Relaxed structures from a DFT study of Ag on Si's site at the Lomer edge dislocation in Si (Fd-3m)

They can include metastable forms and reference structures, such as a clean host or a free molecule. Learned potentials proposed many of the starting structures, and made any amorphous part.

The defect in the dipole's cell (AgSi559, charge -1, net moment 0.1 μB), relaxed in r2SCAN:
560
Lattice="19.118 -19.3038 -1.9265 19.1181 19.3038 1.9234 0 0 15.3992" pbc="T T T"
Si 19.18 -17.248 -0.003
Si 21.199 -15.867 -0.003
Si 17.368 -15.844 -0.004
Si 15.872 -11.683 -0.007
Si 19.612 -11.743 -0.004
Si 23.459 -11.738 -0.004
Si 12.144 -11.506 0.025
Si 21.54 -10.352 -0.004
Si 25.443 -10.377 -0.004
Si 10.193 -10.271 0.01
Si 14.063 -10.254 0.019
Si 17.766 -10.324 -0.005
Si 8.273 -6.463 -0.001
Si 12.116 -6.462 -0.002
Si 15.827 -6.302 -0.004
Si 19.53 -6.195 -0.003
Si 23.395 -6.175 -0.003
Si 27.349 -6.046 -0.002
Si 31.274 -6.046 -0.003
Si 10.194 -5.229 -0.001
Si 6.49 -5.013 -0.001
Si 13.899 -5.014 -0.001
Si 17.582 -4.81 -0.004
Si 21.397 -4.808 -0.002
Si 33.336 -4.75 -0.002
Si 25.288 -4.75 -0.001
Si 29.311 -4.584 -0.002
Si 9.004 -1.233 -0.003
Si 11.387 -1.233 -0.003
Si 5.4 -0.757 -0.003
Si 14.99 -0.756 -0.004
Si 1.521 -0.7 -0.005
Si 18.866 -0.701 -0.006
Si 22.739 -0.664 -0.007
Si 35.883 -0.662 -0.009
Si 26.651 -0.578 0.011
Si 31.969 -0.578 0.012
Si 18.837 -18.592 1.923
Si 17.564 -14.486 1.921
Si 21.383 -14.497 1.922
Si 19.518 -13.109 1.922
Si 23.387 -13.139 1.922
Si 15.813 -12.99 1.922
Si 10.194 -8.991 1.93
Si 14.061 -8.977 1.938
Si 17.776 -8.983 1.921
Si 21.545 -8.961 1.921
Si 25.445 -8.942 1.922
Si 29.312 -8.936 1.922
Si 8.26 -7.729 1.929
Si 12.127 -7.729 1.929
Si 15.904 -7.598 1.932
Si 19.624 -7.564 1.921
Si 23.465 -7.578 1.922
Si 27.374 -7.494 1.922
Si 10.195 -3.98 1.921
Si 6.581 -3.708 1.921
Si 13.809 -3.708 1.921
Si 17.399 -3.448 1.918
Si 21.223 -3.433 1.921
Si 25.162 -3.358 1.928
Si 33.462 -3.359 1.928
Si 29.31 -3.126 1.925
Si 8.505 -2.466 1.922
Si 11.884 -2.466 1.922
Si 4.98 -2.089 1.923
Si 15.411 -2.089 1.921
Si 19.21 -2.045 1.92
Si 23.068 -2.02 1.921
Si 35.557 -2.019 1.92
Si 27.055 -1.917 1.933
Si 31.566 -1.919 1.933
Si 7.934 1.899 1.923
Si 12.456 1.899 1.923
Si 3.925 2.025 1.923
Si 16.462 2.026 1.923
Si 20.324 2.056 1.922
Si 24.122 2.097 1.924
Si 34.499 2.098 1.922
Si 27.628 2.464 1.936
Si 30.994 2.465 1.938
Si 10.195 3.11 1.923
Si 6.035 3.343 1.923
Si 14.354 3.343 1.923
Si 18.306 3.437 1.922
Si 22.135 3.459 1.922
Si 25.717 3.723 1.92
Si 32.904 3.723 1.92
Si 8.254 7.478 1.923
Si 12.134 7.478 1.923
Si 16.047 7.566 1.923
Si 19.893 7.56 1.921
Si 23.633 7.621 1.917
Si 27.361 7.797 1.948
Si 10.194 8.918 1.923
Si 14.063 8.927 1.923
Si 17.966 8.951 1.922
Si 21.739 8.98 1.919
Si 25.442 9.05 1.943
Si 23.68 13.002 1.92
Si 16.112 13.13 1.924
Si 19.976 13.109 1.923
Si 18.11 14.495 1.923
Si 21.925 14.493 1.922
Si 29.311 3.98 2.014
Si 19.186 -17.247 3.848
Si 21.204 -15.866 3.847
Si 17.377 -15.841 3.848
Si 15.885 -11.677 3.849
Si 19.617 -11.742 3.848
Si 23.462 -11.737 3.847
Si 12.127 -11.546 3.849
Si 21.543 -10.351 3.847
Si 25.445 -10.377 3.847
Si 10.193 -10.281 3.849
Si 14.049 -10.279 3.849
Si 17.775 -10.316 3.849
Si 8.271 -6.45 3.849
Si 12.118 -6.45 3.848
Si 15.839 -6.281 3.849
Si 19.532 -6.194 3.847
Si 23.392 -6.179 3.849
Si 27.349 -6.049 3.848
Si 31.275 -6.048 3.848
Si 10.194 -5.22 3.849
Si 6.486 -5.005 3.848
Si 13.903 -5.005 3.848
Si 17.593 -4.795 3.848
Si 21.398 -4.807 3.846
Si 25.285 -4.757 3.85
Si 29.311 -4.587 3.848
Si 9.004 -1.235 3.848
Si 11.387 -1.235 3.849
Si 5.404 -0.759 3.849
Si 14.986 -0.758 3.848
Si 1.53 -0.706 3.849
Si 18.858 -0.707 3.848
Si 22.729 -0.67 3.848
Si 35.893 -0.668 3.847
Si 7.541 0.55 3.849
Si 12.849 0.551 3.848
Si 3.595 0.671 3.849
Si 16.795 0.674 3.848
Si 20.668 0.713 3.848
Si 34.085 0.764 3.848
Si 10.195 4.57 3.848
Si 6.163 4.74 3.848
Si 14.225 4.74 3.848
Si 18.123 4.807 3.848
Si 21.94 4.817 3.846
Si 25.617 5.026 3.847
Si 33.004 5.026 3.846
Si 8.229 6.031 3.848
Si 12.16 6.032 3.848
Si 16.119 6.165 3.848
Si 19.987 6.195 3.847
Si 23.69 6.313 3.846
Si 27.392 6.485 3.849
Si 31.23 6.486 3.848
Si 17.961 10.342 3.847
Si 21.73 10.321 3.845
Si 14.06 10.362 3.848
Si 16.041 11.726 3.848
Si 19.882 11.739 3.847
Si 12.132 11.81 3.848
Si 18.283 15.871 3.846
Si 22.108 15.856 3.843
Si 20.297 17.259 3.844
Si 33.339 -4.757 3.85
Si 26.665 -0.558 3.853
Si 31.957 -0.558 3.852
Si 24.537 0.763 3.85
Si 28.118 1.231 3.856
Si 30.502 1.23 3.857
Si 29.311 5.246 3.89
Si 25.444 10.326 3.862
Si 23.602 11.706 3.855
Si 18.836 -18.59 5.774
Si 17.564 -14.486 5.774
Si 21.383 -14.497 5.773
Si 19.518 -13.109 5.773
Si 23.387 -13.139 5.773
Si 15.813 -12.99 5.775
Si 10.194 -8.99 5.768
Si 14.061 -8.977 5.76
Si 17.776 -8.982 5.776
Si 21.544 -8.962 5.773
Si 25.445 -8.943 5.773
Si 29.312 -8.937 5.773
Si 8.26 -7.729 5.769
Si 12.127 -7.728 5.769
Si 15.903 -7.598 5.766
Si 19.624 -7.562 5.774
Si 23.463 -7.58 5.773
Si 27.374 -7.496 5.773
Si 10.195 -3.98 5.776
Si 6.582 -3.709 5.776
Si 13.809 -3.709 5.776
Si 17.397 -3.449 5.776
Si 21.219 -3.437 5.773
Si 25.161 -3.356 5.772
Si 33.463 -3.356 5.772
Si 29.311 -3.126 5.772
Si 8.505 -2.466 5.775
Si 11.884 -2.467 5.775
Si 4.981 -2.09 5.776
Si 15.409 -2.089 5.774
Si 19.208 -2.047 5.776
Si 23.062 -2.025 5.773
Si 35.562 -2.024 5.772
Si 27.055 -1.913 5.772
Si 31.567 -1.912 5.772
Si 7.935 1.899 5.774
Si 12.454 1.899 5.774
Si 3.929 2.024 5.774
Si 16.458 2.026 5.773
Si 20.317 2.057 5.773
Si 24.111 2.099 5.773
Si 34.509 2.1 5.771
Si 27.622 2.472 5.772
Si 30.998 2.472 5.773
Si 10.195 3.11 5.774
Si 6.038 3.343 5.774
Si 14.351 3.344 5.774
Si 18.301 3.438 5.774
Si 22.127 3.463 5.773
Si 25.706 3.724 5.773
Si 32.914 3.725 5.772
Si 29.31 3.989 5.772
Si 8.255 7.478 5.773
Si 12.133 7.478 5.773
Si 16.044 7.566 5.773
Si 19.888 7.562 5.773
Si 23.62 7.627 5.773
Si 27.377 7.758 5.773
Si 10.194 8.918 5.774
Si 14.062 8.927 5.773
Si 17.963 8.952 5.773
Si 21.73 8.988 5.773
Si 25.455 9.025 5.773
Si 23.668 13.024 5.772
Si 16.114 13.125 5.775
Si 19.975 13.11 5.772
Si 18.108 14.496 5.772
Si 21.914 14.508 5.772
Si 19.18 -17.247 7.699
Si 21.199 -15.867 7.699
Si 17.368 -15.843 7.699
Si 15.872 -11.682 7.704
Si 19.612 -11.743 7.7
Si 23.459 -11.738 7.698
Si 12.143 -11.507 7.675
Si 21.539 -10.353 7.699
Si 25.443 -10.378 7.698
Si 10.193 -10.271 7.688
Si 14.062 -10.254 7.679
Si 17.766 -10.323 7.701
Si 8.273 -6.462 7.7
Si 12.116 -6.462 7.699
Si 15.827 -6.301 7.701
Si 19.53 -6.193 7.7
Si 23.392 -6.178 7.696
Si 27.348 -6.048 7.696
Si 31.275 -6.048 7.696
Si 10.194 -5.229 7.699
Si 6.49 -5.013 7.7
Si 13.899 -5.013 7.699
Si 17.582 -4.809 7.7
Si 21.397 -4.807 7.7
Si 25.284 -4.755 7.694
Si 33.34 -4.756 7.694
Si 29.312 -4.588 7.696
Si 9.004 -1.234 7.7
Si 11.387 -1.234 7.7
Si 5.404 -0.758 7.701
Si 14.986 -0.757 7.699
Si 1.529 -0.703 7.701
Si 18.859 -0.704 7.7
Si 22.73 -0.67 7.698
Si 35.893 -0.668 7.696
Si 26.664 -0.559 7.692
Si 31.957 -0.559 7.692
Si 7.541 0.55 7.7
Si 12.849 0.551 7.699
Si 3.594 0.672 7.7
Si 16.795 0.675 7.699
Si 20.669 0.714 7.699
Si 24.537 0.763 7.695
Si 34.085 0.764 7.695
Si 28.119 1.229 7.687
Si 30.502 1.229 7.688
Si 10.195 4.571 7.699
Si 6.163 4.74 7.699
Si 14.225 4.74 7.699
Si 18.122 4.807 7.699
Si 21.94 4.817 7.7
Si 25.617 5.026 7.699
Si 33.004 5.026 7.698
Si 29.311 5.247 7.654
Si 8.229 6.031 7.699
Si 12.16 6.031 7.699
Si 16.118 6.165 7.699
Si 19.987 6.195 7.699
Si 23.69 6.313 7.699
Si 27.392 6.485 7.697
Si 31.23 6.486 7.697
Si 17.963 10.34 7.699
Si 21.73 10.322 7.7
Si 25.444 10.327 7.683
Si 14.061 10.36 7.699
Si 16.043 11.722 7.699
Si 19.881 11.741 7.699
Si 23.602 11.707 7.69
Si 12.132 11.808 7.699
Si 18.287 15.867 7.698
Si 22.111 15.854 7.701
Si 20.3 17.257 7.7
Si 29.31 3.979 9.528
Si 18.824 -18.592 9.623
Si 17.539 -14.486 9.625
Si 21.369 -14.497 9.625
Si 19.502 -13.112 9.625
Si 23.379 -13.141 9.624
Si 15.779 -13.004 9.631
Si 10.194 -9.006 9.624
Si 14.045 -9.004 9.627
Si 17.773 -8.984 9.624
Si 21.543 -8.961 9.623
Si 25.444 -8.942 9.622
Si 29.312 -8.935 9.622
Si 8.264 -7.739 9.624
Si 12.124 -7.739 9.624
Si 15.888 -7.616 9.626
Si 19.621 -7.564 9.623
Si 23.464 -7.578 9.622
Si 27.374 -7.494 9.622
Si 10.195 -3.983 9.624
Si 6.582 -3.711 9.625
Si 13.809 -3.711 9.624
Si 17.397 -3.451 9.624
Si 21.223 -3.433 9.625
Si 25.162 -3.358 9.616
Si 33.462 -3.358 9.616
Si 29.311 -3.127 9.619
Si 8.506 -2.468 9.624
Si 11.884 -2.469 9.624
Si 4.981 -2.092 9.625
Si 15.41 -2.091 9.624
Si 19.209 -2.047 9.625
Si 23.068 -2.02 9.625
Si 35.557 -2.019 9.624
Si 27.057 -1.918 9.611
Si 31.566 -1.919 9.611
Si 7.934 1.9 9.625
Si 12.456 1.9 9.624
Si 3.925 2.025 9.625
Si 16.463 2.026 9.624
Si 20.324 2.057 9.624
Si 24.122 2.097 9.623
Si 34.5 2.098 9.621
Si 27.627 2.464 9.606
Si 30.994 2.464 9.607
Si 10.195 3.11 9.624
Si 6.035 3.343 9.624
Si 14.354 3.343 9.624
Si 18.306 3.437 9.624
Si 22.136 3.46 9.625
Si 25.717 3.723 9.625
Si 32.904 3.723 9.624
Si 8.254 7.477 9.624
Si 12.134 7.477 9.624
Si 16.047 7.566 9.625
Si 19.894 7.56 9.626
Si 23.633 7.621 9.629
Si 27.361 7.798 9.597
Si 10.194 8.918 9.624
Si 14.063 8.926 9.625
Si 17.966 8.95 9.625
Si 21.739 8.981 9.626
Si 25.442 9.05 9.602
Si 23.68 13.003 9.625
Si 16.114 13.126 9.622
Si 19.976 13.11 9.625
Si 18.109 14.497 9.625
Si 21.925 14.494 9.625
Si 29.309 5.3 11.333
Si 19.107 -17.237 11.547
Si 21.158 -15.867 11.547
Si 17.27 -15.837 11.547
Si 15.869 -11.682 11.548
Si 19.609 -11.742 11.548
Si 23.458 -11.737 11.547
Si 12.103 -11.578 11.548
Si 21.538 -10.352 11.547
Si 25.442 -10.377 11.547
Si 10.193 -10.289 11.549
Si 14.022 -10.3 11.548
Si 17.764 -10.322 11.548
Si 8.273 -6.464 11.549
Si 12.116 -6.464 11.548
Si 15.828 -6.3 11.548
Si 19.53 -6.195 11.547
Si 23.394 -6.175 11.547
Si 27.349 -6.047 11.547
Si 31.274 -6.046 11.547
Si 10.194 -5.23 11.549
Si 6.491 -5.014 11.549
Si 13.899 -5.014 11.548
Si 17.582 -4.809 11.548
Si 21.396 -4.809 11.547
Si 25.288 -4.751 11.546
Si 33.336 -4.75 11.546
Si 29.311 -4.585 11.546
Si 9.004 -1.234 11.549
Si 11.387 -1.234 11.549
Si 14.989 -0.757 11.549
Si 26.655 -0.579 11.533
Si 31.969 -0.578 11.532
Si 7.539 0.549 11.549
Si 12.852 0.55 11.549
Si 3.588 0.671 11.549
Si 16.801 0.673 11.548
Si 20.681 0.713 11.548
Si 24.557 0.761 11.547
Si 34.065 0.762 11.545
Si 28.137 1.176 11.489
Si 30.486 1.175 11.489
Si 10.195 4.572 11.549
Si 6.157 4.741 11.549
Si 14.231 4.74 11.549
Si 8.227 6.031 11.549
Si 12.162 6.031 11.549
Si 16.126 6.164 11.55
Si 27.409 6.515 11.501
Si 31.212 6.513 11.501
Si 17.963 10.343 11.549
Si 21.733 10.32 11.549
Si 14.061 10.362 11.549
Si 16.042 11.726 11.549
Si 19.884 11.739 11.548
Si 12.132 11.81 11.549
Si 22.11 15.852 11.55
Si 20.299 17.257 11.55
Si 5.401 -0.758 11.55
Si 1.522 -0.702 11.552
Si 18.866 -0.703 11.551
Si 22.739 -0.664 11.553
Si 35.883 -0.662 11.552
Si 18.136 4.807 11.55
Si 21.965 4.817 11.551
Si 25.67 5.023 11.554
Si 32.953 5.023 11.552
Si 20.003 6.191 11.551
Si 23.725 6.299 11.555
Si 25.461 10.299 11.551
Si 23.618 11.687 11.55
Si 18.283 15.871 11.55
Si 18.823 -18.591 13.471
Si 17.54 -14.486 13.469
Si 21.37 -14.497 13.47
Si 19.503 -13.112 13.47
Si 23.379 -13.141 13.47
Si 15.78 -13.005 13.466
Si 10.194 -9.007 13.474
Si 14.045 -9.005 13.47
Si 17.774 -8.983 13.472
Si 21.544 -8.96 13.471
Si 25.445 -8.941 13.472
Si 29.312 -8.935 13.472
Si 8.264 -7.739 13.474
Si 12.124 -7.739 13.473
Si 15.888 -7.617 13.47
Si 19.622 -7.564 13.472
Si 23.465 -7.577 13.472
Si 27.374 -7.493 13.472
Si 10.195 -3.984 13.473
Si 6.582 -3.712 13.473
Si 13.808 -3.712 13.473
Si 17.396 -3.453 13.472
Si 21.221 -3.437 13.472
Si 25.165 -3.354 13.472
Si 33.458 -3.353 13.472
Si 29.311 -3.123 13.471
Si 8.506 -2.469 13.473
Si 11.884 -2.469 13.474
Si 4.981 -2.093 13.474
Si 15.409 -2.093 13.472
Si 19.209 -2.051 13.473
Si 23.065 -2.026 13.472
Si 35.559 -2.025 13.471
Si 27.059 -1.908 13.471
Si 31.563 -1.908 13.471
Si 7.926 1.9 13.473
Si 12.464 1.9 13.473
Si 3.897 2.028 13.473
Si 16.49 2.029 13.472
Si 20.397 2.066 13.472
Si 24.289 2.131 13.472
Si 34.332 2.132 13.471
Si 27.936 2.402 13.471
Si 30.689 2.401 13.472
Si 10.195 3.112 13.473
Si 6.021 3.344 13.473
Si 14.368 3.344 13.473
Si 18.348 3.437 13.473
Si 22.235 3.466 13.473
Si 25.977 3.726 13.472
Si 32.646 3.727 13.472
Ag 29.313 4.363 13.472
Si 8.254 7.479 13.473
Si 12.134 7.479 13.473
Si 16.048 7.567 13.473
Si 19.896 7.561 13.473
Si 23.636 7.622 13.472
Si 27.402 7.725 13.473
Si 10.194 8.919 13.473
Si 14.064 8.927 13.473
Si 17.968 8.951 13.473
Si 21.742 8.982 13.472
Si 25.483 9.003 13.472
Si 23.68 13.004 13.472
Si 16.112 13.13 13.473
Si 19.976 13.109 13.473
Si 18.11 14.495 13.473
Si 21.925 14.494 13.473
Si 7.538 0.55 15.397
Si 12.852 0.551 15.397
Si 3.588 0.672 15.398
Si 16.801 0.674 15.397
Si 20.682 0.714 15.397
Si 24.556 0.762 15.398
Si 34.064 0.762 15.397
Si 10.195 4.572 15.398
Si 6.158 4.74 15.397
Si 14.231 4.74 15.397
Si 18.135 4.806 15.396
Si 21.965 4.816 15.395
Si 25.669 5.023 15.391
Si 32.953 5.023 15.391
Si 8.227 6.031 15.397
Si 12.162 6.031 15.397
Si 16.126 6.163 15.397
Si 20.002 6.191 15.395
Si 23.724 6.299 15.39
Si 27.409 6.515 15.444
Si 31.214 6.516 15.444
Si 17.962 10.343 15.398
Si 21.732 10.321 15.396
Si 25.46 10.299 15.394
Si 14.061 10.362 15.398
Si 16.041 11.727 15.398
Si 19.884 11.74 15.397
Si 23.618 11.687 15.394
Si 12.132 11.811 15.398
Si 18.285 15.867 15.398
Si 22.111 15.85 15.397
Si 20.299 17.254 15.397
Si 28.137 1.175 15.453
Si 30.486 1.175 15.455
Si 29.312 5.303 15.61
